Calculated properties

| formula | space group | case | functional | remark | result |
|---|---|---|---|---|---|
| wurtzite CoO(0001) with 5.7 bridging OH per nm² (a model of native cobalt oxide) | - | reaction pyridine → C5H4N* + H* (by C-H scission), 1.40 nm² supercell | rev-vdW-DF2//r2SCAN+rVV10 | not checked against measurements; other bonds change too; this method nearly closes the oxide's gap | ΔE_rxn (separated reactants → adsorbed products) -0.85 eV |
| zinc indium gallium oxide (ZnInGaO4) | R3m | Ca-for-Ga substitution (CaGa) | HSE06 hybrid DFT | the host's gap may be too narrow; not checked against measurements | charge-state transition level (0/-1) referenced to the VBM 0.58 eV; charge-state transition level (0/-1) under the CBM 2.46 eV |
| hydroxylated (-111) surface of monoclinic HfO2 with 2.3 terminal and 2.3 bridging OH groups per nm² | - | C atom (in C6H15HfN2; bonded to 3 H and C; C-C 1.53 Å) of the adsorbed product of the step O-Hf(NEtMe)3* → O-Hf(NEtMe)(NMeCHMe)* + HNEtMe (earlier: Hf(NEtMe)4 binds at O-H and loses NEtMe as HNEtMe), coverage 0.76 × 10¹⁴ cm⁻² | PBEsol ΔSCF on r2SCAN+rVV10 geometries | its lab check passed, but had no case like this; the product may have lower forms | C 1s core-electron binding energy (CEBE) from the adsorbate-free substrate's vacuum level on a scale anchored to one measured line 290.38 eV |
| amorphous oxide with a metal composition of In:Ga:Zn = 4:2:3 | - | In atom (bonded to 5 O; to 6 O without the defect; 2.34 Å from the defect) at an O vacancy (charge +2; the missing O was bonded to 2 In and 1 Ga; nearest metals In at 2.3 Å, In at 2.3 Å, Ga at 2.4 Å, Zn at 2.6 Å and Zn at 3.4 Å) | r2SCAN meta-GGA | not checked against measurements; a learned potential made the glass; without the cell's charged background, about 0.2 eV higher per unit of positive charge; with the core hole its sign may differ | initial-state chemical shift of the In 1s binding energy from its mean in the defect-free film 0.03 eV; In 1s binding energy shift in the initial-state approximation, relative to the same atom without the defect 0.26 eV |